Task: estimate the HSE06 hybrid DFT result for a vacancy of O next to a vacancy of O in HfSiO4 in I41/amd (charge -3, spin 1/2, about C1 symmetry, nucleus: O with 1 Si at 1.62 Å and 2 Hf at 2.17 to 2.36 Å, 3.7 Å from the atom with the most spin).
Answer: principal ¹⁷O hyperfine value (smallest in size) -11.6 MHz, principal ¹⁷O hyperfine value (middle in size) -11.8 MHz, principal ¹⁷O hyperfine value (largest in size) -16.7 MHz and core-polarization part of the isotropic ¹⁷O hyperfine coupling 0.87 MHz

Q: What does HSE06 hybrid DFT give for a Cu-on-Ti substitution (Cu_Ti) in anatase (TiO₂) (charge +2, spin 5/2, about Cs symmetry, nucleus: O with 3 Ti at 1.91 to 2.03 Å, 3.88 Å from the atom with the most spin, mean of 2 alike) (remark: a lower, rearranged state exists)?
A: The principal ¹⁷O hyperfine value (smallest in size) is -0.46 MHz, the principal ¹⁷O hyperfine value (middle in size) is -0.95 MHz, the principal ¹⁷O hyperfine value (largest in size) is -5.57 MHz and the core-polarization part of the isotropic ¹⁷O hyperfine coupling is 1.49 MHz.

Q: What does HSE06 hybrid DFT give for Fe on Ga's site in β-Ga2O3 in C2/m (charge +1, spin 2, on the Ga site with 6 O at a mean 2.00 Å, about C1 symmetry, nucleus: O with 2 Ga at 1.84 to 1.94 Å and 1 Fe at 1.96 Å, 1.96 Å from the atom with the most spin) (remark: the ground state is unsure)?
A: The principal ¹⁷O hyperfine value (smallest in size) is -14.1 MHz, the principal ¹⁷O hyperfine value (middle in size) is -18.8 MHz, the principal ¹⁷O hyperfine value (largest in size) is -29.7 MHz and the core-polarization part of the isotropic ¹⁷O hyperfine coupling is 6.21 MHz.

Task: estimate the HSE06 hybrid DFT result for interstitial W in monoclinic HfO2 in P21/c (charge +1, spin 1/2, about C1 symmetry, nucleus: O with 4 Hf at 2.15 to 2.42 Å and 1 W at 2.20 Å, 2.2 Å from the atom with the most spin).
Answer: principal ¹⁷O hyperfine value (smallest in size) -2.44 MHz, principal ¹⁷O hyperfine value (middle in size) -3.18 MHz, principal ¹⁷O hyperfine value (largest in size) -12.0 MHz and core-polarization part of the isotropic ¹⁷O hyperfine coupling 1.57 MHz

Task: estimate the HSE06 hybrid DFT result for a vacancy on the O sublattice (V_O) in α-Al₂O₃ (charge +1, spin 1/2, about C2 symmetry, nucleus: O with 4 Al at 1.84 to 2.01 Å, 1.95 Å from the atom with the most spin, mean of 2 alike).
Answer: principal ¹⁷O hyperfine value (smallest in size) -21.9 MHz, principal ¹⁷O hyperfine value (middle in size) -22.0 MHz, principal ¹⁷O hyperfine value (largest in size) -35.1 MHz and core-polarization part of the isotropic ¹⁷O hyperfine coupling 2.97 MHz

Q: What does HSE06 hybrid DFT give for a Mn-on-In substitution (Mn_In) in bixbyite In₂O₃ in Ia3̄, cubic (charge +1, spin 3/2, on the In site with 6 O at a mean 2.18 Å, about S6 symmetry, nucleus: O with 4 In at 2.11 to 2.23 Å, 4.02 Å from the atom with the most spin, mean of 6 alike)?
A: The principal ¹⁷O hyperfine value (smallest in size) is -0.04 MHz, the principal ¹⁷O hyperfine value (middle in size) is -0.25 MHz, the principal ¹⁷O hyperfine value (largest in size) is -0.83 MHz and the core-polarization part of the isotropic ¹⁷O hyperfine coupling is -0.03 MHz.

Task: estimate the HSE06 hybrid DFT result for F on O's site next to N on O's site in wurtzite ZnO in P63mc (charge +1, spin 1/2, about Cs symmetry, nucleus: O with 4 Zn at 1.97 to 1.99 Å, 3.16 Å from the atom with the most spin, mean of 2 alike).
Answer: principal ¹⁷O hyperfine value (smallest in size) -4.18 MHz, principal ¹⁷O hyperfine value (middle in size) -4.24 MHz, principal ¹⁷O hyperfine value (largest in size) -29.2 MHz and core-polarization part of the isotropic ¹⁷O hyperfine coupling 7.09 MHz

Q: What does HSE06 hybrid DFT give for a Cu-on-Si substitution (Cu_Si) in quartz (SiO₂) in P3₂21, trigonal (charge +1, spin 2, about C2 symmetry, nucleus: O with 2 Si at 1.59 to 1.63 Å, 4.29 Å from the atom with the most spin, mean of 2 alike) (remark: a lower, rearranged state exists)?
A: The principal ¹⁷O hyperfine value (smallest in size) is 1.70 MHz, the principal ¹⁷O hyperfine value (middle in size) is 1.84 MHz, the principal ¹⁷O hyperfine value (largest in size) is -5.78 MHz and the core-polarization part of the isotropic ¹⁷O hyperfine coupling is 2.03 MHz.